First-principles data

Task: estimate the HSE06 result for AlLaCu (space group P4/nmm, #129).
Answer: density of electronic states g(E) within roughly 0.2 eV on either side of the Fermi level 0.505 states/eV per atom, G_Hill 22.29 GPa, E_Hill 55.83 GPa, C11 108.0 GPa, C12 14.24 GPa and C13 26.23 GPa

Q: What does PBEsol give for ordered Ga₀.₅Al₀.₅P (space group R3̄m, #166) (+3% biaxial strain in the (0001) plane) (remark: without LO-TO splitting)?
A: The maximum zone-center phonon frequency (no LO-TO splitting) is 448 cm-1.

Q: What does PET-OMAD-S (machine-learned potential) give for TaNbCu₃Ti₃ (space group P4mm, #99) (remark: without LO-TO splitting)?
A: The maximum zone-center phonon frequency (no LO-TO splitting) is 278 cm-1.

Q: What does TM give for MoIn₄ (space group Im3̄m, #229)?
A: The E_f is 0.08 eV per atom.

Q: What does PET-OMat-S+D3(BJ) (machine-learned potential) give for ordered GaP₀.₃₇₅As₀.₅Sb₀.₁₂₅ (space group Pm, #6)?
A: The bulk modulus B0 is 67 GPa.

Q: What does HSE06 give for paraelectric BaAl₂O₄ (-1.5% uniaxial strain along [0001])?
A: The mean transverse normal strain is 0.340 %.

Task: estimate the SevenNet-l3i5 (machine-learned potential) result for Fe₃Ni₄Ge (space group P4/mmm, #123) (at 8 GPa).
Answer: volume 10.9 Å3/atom

Q: What does TM give for ScLaAl₂Si₂ (space group P3̄m1, #164)?
A: The density of electronic states g(E) within roughly 0.2 eV on either side of the Fermi level is 0.307 states/eV per atom.

Task: estimate the optB88-vdW result for BaAlZn2Ga2 (space group P-3m1) (remark: doubtful: it includes the strain energy of another functional's geometry).
Answer: E_f -0.25 eV per atom

Task: estimate the HSE06+D3(BJ) result for SiS2 (space group P21/c).
Answer: lowest q = 0 optical phonon frequency ν_opt (minus sign if imaginary) 85.65 cm-1

Task: estimate the HSE06 result for Pb₃Sn₂S₃Se₂ (space group R3m, #160) (at 0.5 GPa) (remark: doubtful: the cells may differ in a second way, such as a distortion that only some of them made, so their differences needn't come from the stated change).
Answer: calculated energy gap 0.32 eV

Q: What does PBEsol give for La2PtAl3 (space group R-3m)?
A: The density of electronic states g(E) within roughly 0.2 eV on either side of the Fermi level is 0.543 states/eV per atom.

Q: What does optB86b-vdW give for GeSi6C (space group P3m1)?
A: The E_f is 0.26 eV per atom.

Q: What does HSE06 give for YPdAg₄ (space group R3m, #160)?
A: The volume is 19.2 Å3/atom.

Task: estimate the optB88-vdW result for In₂BP₃ (space group Imm2, #44).
Answer: volume 20.6 Å3/atom

Task: estimate the TPSSh result for ordered Zn₀.₅Hg₀.₅Se (space group Cm, #8) (+2% uniaxial strain along [001]).
Answer: calculated minimum direct band gap 0.651 eV, E_strained − E_unstrained 1.025 meV per atom and longitudinal stress in uniaxial tension (+) or compression (−) 1.067 GPa

Q: What does r2SCAN give for AgCd2BO4 (space group I-42m) (on the lattice of AgZn2BO4) (remark: without LO-TO splitting)?
A: The maximum zone-center phonon frequency (no LO-TO splitting) is 1051 cm-1.

Q: What does MS0 give for MgTiF₆ (space group Fm3̄m, #225)?
A: The E_f is -3.56 eV per atom.

Q: What does HSE06 give for Ba₂RuInO₆ (space group Fm3̄m, #225) (+1.5% biaxial strain in the (111) plane, other dimensions held) (remark: not the ground state)?
A: The lowest q = 0 optical phonon frequency ν_opt (minus sign if imaginary) is 61.16 cm-1.

Q: What does r2SCAN+D3(BJ) give for GeGaSbSe (space group P3m1, #156)?
A: The lowest q = 0 optical phonon frequency ν_opt (minus sign if imaginary) is 52.27 cm-1.

Task: estimate the r2SCAN+D3(BJ) result for Cu₂ZrCl₆ (space group R3̄, #148) (remark: without LO-TO splitting).
Answer: maximum zone-center phonon frequency (no LO-TO splitting) 325 cm-1

Q: What does G0W0+BSE give for NaLa2NbO6 (space group R3) (remark: doubtful)?
A: The lowest direct exciton binding energy is 1.072 eV, the energy of the first bright exciton is 5.070 eV and the refractive index at 589 nm including excitonic effects is 2.106.

Q: What does LDA give for Ag₂GeS₂Te (space group Cmc2₁, #36)?
A: The volume is 23.7 Å3/atom.

Task: estimate the PBEsol result for Mg6PbO8 (space group Fm-3m).
Answer: G_Hill 84.46 GPa, E_Hill 206.6 GPa, C11 203.9 GPa, C12 84.57 GPa and C44 106.6 GPa

Q: What does PBEsol give for AgInGeSe₄ (space group I4̄, #82) (remark: doubtful)?
A: The one-third of the trace of the high-frequency dielectric tensor is 10.15, the κl,avg (300 K) is 2.346 W m-1 K-1, the κph(300 K) perpendicular to the c axis is 2.388 W m-1 K-1, the κL along the c axis at 300 K is 2.263 W m-1 K-1, the direction-averaged lattice contribution to the thermal conductivity at 300 K with every element isotopically pure is 2.364 W m-1 K-1 and the orientationally averaged refractive index in the long-wavelength limit is 3.186.

Task: estimate the PBEsol result for Zr₄PtNi (space group P4/mmm, #123).
Answer: volume 18.7 Å3/atom

Task: estimate the r2SCAN result for SrHfF₆ (space group R3̄m, #166).
Answer: ΔE relative to Fm3̄m 32.63 meV per atom

Task: estimate the r2SCAN result for TaNiAs (space group P6₃/mmc, #194).
Answer: density of electronic states g(E) within roughly 0.2 eV on either side of the Fermi level 0.406 states/eV per atom, G_Hill 72.57 GPa, E_Hill 194.9 GPa, C11 334.7 GPa, C12 211.7 GPa and C13 144.8 GPa

Q: What does r2SCAN give for AgInSn (space group R3̄m, #166)?
A: The volume is 24.6 Å3/atom.

Task: estimate the MS1 result for MgTiRhIn (space group F4̄3m, #216).
Answer: directionally averaged hole effective mass (harmonic mean) 0.835 m₀

Task: estimate the r2SCAN result for MgIn₂P₂ (space group R3̄m, #166).
Answer: density 4.603 g/cc, avg. NN distance rNN 2.636 Å, a-axis lattice constant 3.934 Å, c-axis lattice parameter 25.50 Å and average distance from the Mg site to its 6 nearest neighbors 2.764 Å

Q: What does LDA give for NbRu₂Fe (space group I4/mmm, #139) (remark: doubtful: the average over energy may be far from the value at the Fermi level itself, and can even change the other way)?
A: The density of electronic states g(E) within roughly 0.4 eV on either side of the Fermi level is 0.972 states/eV per atom.